Computed values

formula  functional  average lattice thermal conductivity at room temperature from the Boltzmann transport equation with r2SCAN [W m⁻¹ K⁻¹]  r2SCAN lattice thermal conductivity at room temperature for a grain size of 50 nm [W m⁻¹ K⁻¹]
spinel ZnSc2S4  Boltzmann equation in r2SCAN  9.04  3.4